Computed values

Within RPBE//rev-vdW-DF2, adsorbed CH₃CH(CH₃)NCH(O)CHNCH(CH₃)CH₃ on Ni(111) (remark: the same calculation in rev-vdW-DF2 missed its lab check) is found to have a ΔE_f [CH₄(g)/NH₃(g)/H₂O(g)/H₂(g) reference] of 10.83 eV.

the surface step SiCl₃(ads) → SiCl₂(ads) + Cl(ads) on CsCl-structured RuSi(110) with mixed Ru/Si termination was studied in rev-vdW-DF2 (remark: this method missed its lab check; the saddle is mainly another motion than the bond's breaking), where its transition-state energy relative to the adsorbed reactant equals 0.80 eV.

Within RPBE on r2SCAN+rVV10 geometries, a shorted capacitor of wurtzite Zn0.67Mg0.33O (0001) between N-ended NbN(111) electrodes (8 cation planes thick, ordered alloy with zigzag chains of the rarer cation, rock-salt NbN strained to fit the film, abrupt single-domain model) (remark: the same calculation in r2SCAN+rVV10 missed its lab check; an electrode reconstructed; a band edge is near the Fermi level in r2SCAN+rVV10, so carriers may spill into the film; includes any change in the interface's bonding) is found to have a change in the interfacial barrier E_C − E_F on ferroelectric switching (P away from minus toward the electrode) of -0.17 eV.

Al₀.₇₅Sc₀.₂₅N:Y (8.33 cat%), layered hexagonal structure with the layers fixed flat (film constrained in plane to the (0001) net of the wurtzite phase, equibiaxial strain +1%, alloy modeled by one Al₃₂Sc₁₂Y₄N₄₈ SQS) was studied in GGA-PBEsol (remark: not checked against measurements), where its lattice constant a equals 3.323 Å and its c lattice parameter equals 4.490 Å.

AlMe3 adsorbed on α-cristobalite SiO2(101) with 4.9 Si-CH3 per nm² (associative (non-dissociative) adsorption at 0.61 nm⁻²) was studied in rev-vdW-DF2//r2SCAN+rVV10 (remark: not checked against measurements; counts from the monomer, though the vapour can be largely dimers), where its adsorbate binding energy E_b (more negative = stronger binding) equals -0.36 eV.

Within r2SCAN-D4//ωB97X-D3(BJ), gas-phase negative ion formation via e⁻ + MoS₂ → MoS + S⁻ (remark: not checked against measurements) is found to have a 0 K thermochemical limit for the reaction of 2.63 eV.

Within ωB97M(2)//PBE0-D3(BJ), the gas-phase reaction [InMe2(OAc)]2 → 2 InMe2(OAc) (remark: not checked against measurements) is found to have a heat of dissociation at 298 K of 86.8 kJ mol⁻¹.

Within GGA-PBEsol, boron interstitial in an ruthenium(0001)/amorphous HfO₂/ruthenium(0001) stack (interface #1, 1.5 Å from the electrode's outermost atomic layer, 10.5×10¹³/cm²) (remark: one site in one model; only its sign was checked against measurements) is found to have an electron Schottky barrier shift (positive if the effective work function rises) of -0.16 eV.

Within HSE06 on r2SCAN geometries, a Ga atom (bonded to 5 O; to 4 O without the defect; 3.67 Å from the defect) at an O vacancy holding one H (charge +1; as H on metal; the missing O was bonded to 1 In and 3 Ga; nearest metals Ga at 2.1 Å, Ga at 2.1 Å, In at 2.2 Å, Ga at 2.4 Å and Ga at 3.2 Å) in indium gallium oxide (amorphous, 1 In per 2 Ga) (remark: such values missed their lab check; a learned potential made the glass; the sign means little, as η is near 1) is found to have a C_Q (e²qQ/h) of ⁷¹Ga of 15.6 MHz.

gaseous FeF2(CO)4⁺ (sextet, cation of: tetracarbonyldifluoroiron) was studied in ωB97M-V//ωB97X-D3(BJ) (remark: a ground state's spin is unsure), where its electronic energy of the doublet state relative to the sextet state equals 0.32 eV.

The 99 O atoms in amorphous mixed oxide of indium, gallium and zinc in the atomic proportions 2:1:1 (defect-free, melt-quenched sample 1) was studied in r²SCAN (remark: not checked against measurements; a learned potential made the glass), where its initial-state O 1s BE shift vs. the overall O mean, averaged over the 16 atoms with 2 In and 1 Ga nearest neighbors equals -0.15 eV, its initial-state O 1s BE shift vs. the overall O mean, averaged over the 3 atoms with 2 In and 2 Ga nearest neighbors equals 0.21 eV, its mean initial-state O 1s BE shift from the all-site mean for the 16 sites with 2 In, 1 Ga and 1 Zn nearest neighbours equals 0.16 eV, its initial-state O 1s BE shift vs. the overall O mean, averaged over the 6 atoms with 2 In and 1 Zn nearest neighbors equals -0.25 eV, its initial-state O 1s BE shift vs. the overall O mean, averaged over the 7 atoms with 2 In and 2 Zn nearest neighbors equals 0.04 eV and its initial-state ΔBE(O 1s), avg. of the 7 atoms bonded to 3 In vs. avg. of all O equals -0.27 eV.

Within r2SCAN + Boltzmann transport with a constant mean free path, HfRuSi in Ima2 (structure optimized with r2SCAN, axes chosen so that b > a > c) (remark: this method missed its lab check; so anisotropic that a polycrystal's value can lie far from the mean) is found to have an apparent carrier concentration from the magnitude of the mean Hall coefficient at 295 K of 1.02 ×10²² cm⁻³ and a μ_H/λ at 295 K (mean free path λ in nm) of 2.02 cm2/V·s.

The reaction P-O + H2O → P-OH + H-O of one molecule with one P-O bond in borophosphosilicate glass with three B and two P to 14 Si (modelled as Si28B6P4O75) (at one 1.58 Å bond picked for a low product, with the attacked P bonded to 4 O, and the leaving O to 1 P and 1 Si at an angle of 122° to the bond) was studied in r2SCAN+rVV10 (remark: this method missed its lab check on reaction energies; the glass is a bond-switching model; other bonds change too), where its E(product) − E(empty glass) − E(free molecule) equals -0.76 eV.

MoON* dissociation to MoO* and N* on β-Mo₂N(001) (Mo/N termination) was studied in rev-vdW-DF2, where its TS Mo···N distance (bond cleavage) equals 2.70 Å, its abs(ν_imag) at the TS, rigid slab equals 128 cm-1, its Q_ads^TS (Bader, net) equals -1.23 e and its ΔZPE‡ (forward) equals -0.04 eV.

interstitial Se inside the layer in free-standing monolayer WSe2 (2H) under 2% biaxial tension was studied in rev-vdW-DF2, where its equilibrium charge state at midgap equals 0.00 e.

Within rev-vdW-DF2, the elementary step COOH* + * → CO₂* + H* on NbSi₂(101̄2) with Si termination is found to have a TS O···H distance (bond cleavage) of 1.46 Å, an abs(ν_imag) at the TS, rigid slab of 1133 cm-1, a Q_ads^TS (Bader, net) of -1.38 e and a ΔZPE‡ (forward) of -0.20 eV.